{"compound": "orthorhombic Ti-Ta-Al compound TiTa2Al9", "space_group": "Fmmm", "system": "(001) plane strained biaxially by +0.5%", "method": "DFT (PBEsol)", "near-Fermi-level density of states (DOS, window half-width ≈ 0.4 eV) [states/eV per atom]": 0.267, "elastic strain energy [meV atom⁻¹]": 0.796, "avg. in-plane stress (+ = tension) [GPa]": 1.637}
{"compound": "orthorhombic Ru-Rh compound Ru11Rh", "space_group": "Amm2", "system": "(010) plane strained biaxially by +2.4%", "method": "r2SCAN+D3(BJ)", "near-Fermi-level density of states (DOS, window half-width ≈ 0.4 eV) [states/eV per atom]": 0.849, "elastic strain energy [meV atom⁻¹]": 32.95, "avg. in-plane stress (+ = tension) [GPa]": 15.71}